First-principles data

Formula	Symmetry	Case	Method	Result
La4Pt3Ni	Pmm2	-	r²SCAN+rVV10	density of states within about 0.4 eV of the Fermi level 0.722 states/eV per atom
Ca2ScPt7P3	I-4m2	V_Pt^0 center (site 1 of 4), calculated in a cell of 26 atoms	r²SCAN+D3(BJ)-ATM	density of states within about 0.4 eV of the Fermi level 0.330 states/eV per atom
Ir7Zn	Fm-3m	V_Ir^0 center (next to 10 Ir and 2 Zn), calculated in a cell of 32 atoms	GGA-PBEsol	density of states within about 0.4 eV of the Fermi level 0.828 states/eV per atom
PdPtSn	P-62m	Bi_Sn center (next to 6 Pd and 3 Pt), 1 out of 9	SCAN+rVV10	density of states within about 0.4 eV of the Fermi level 0.239 states/eV per atom
Ir5Rh4Co	P4/mmm	-	HSE	density of states within about 0.4 eV of the Fermi level 0.751 states/eV per atom; spin polarisation near the Fermi level 0.16 %; largest spin moment on one atom 2.336 μB
La2IrO5	I-4	N_O center (next to 1 Ir), 1 out of 20	GGA-PBEsol	density of states within about 0.4 eV of the Fermi level 0.418 states/eV per atom; spin polarisation near the Fermi level 0.22 %; net spin moment of the cell 1.116 μB; largest spin moment on one atom 0.591 μB
TiTa2V3C3	P3m1	Fe_V center (site 1 of 3), 1 out of 12	r²SCAN	density of states within about 0.4 eV of the Fermi level 0.533 states/eV per atom
Ru2NiCuAl2	P4mm	Ni_Al^0 center (8-fold site), calculated in a cell of 24 atoms	GGA-PBEsol	density of states within about 0.4 eV of the Fermi level 0.904 states/eV per atom